Calculated properties

At the DFT (r2SCAN) level, orthorhombic Sr2AcTaN4 (Pmn2_1, no. 31) shows a 2p orbital population per N atom (occupied states) of 4.3 and an occupied N 2p band center relative to the valence band maximum of -1.62 eV.
According to DFT (r2SCAN), orthorhombic V12Ga3Sn (Pmmm, no. 47) has a 5s orbital population per Sn atom (occupied states) of 1.3, a centre of gravity of the occupied Sn 5s states with respect to the Fermi energy of -8.71 eV, a 5p orbital population per Sn atom (occupied states) of 3.2 and a centre of gravity of the occupied Sn 5p states with respect to the Fermi energy of -3.51 eV.